Calculated properties

formula & symmetry & functional & result \\
\hline
In4Ga4P2Sb3As3 & C2 & PET-OMat-S (machine-learned potential) & shear modulus (Hill average) 28.08 GPa; Young's modulus (Hill average) 70.92 GPa; highest zone-centre vibration of the computed cell 297.2 cm⁻¹; energy of mixing from In2Ga2PAs3 and In2Ga2PSb3 in the Pmm2 structure 9.150 meV/atom \\
Ge13Si & R3m & GFN1-xTB (tight binding) & shear modulus (Hill average) 34.24 GPa; Young's modulus (Hill average) 88.25 GPa; elastic constant C11 118.7 GPa; elastic constant C12 47.68 GPa; elastic constant C13 42.50 GPa \\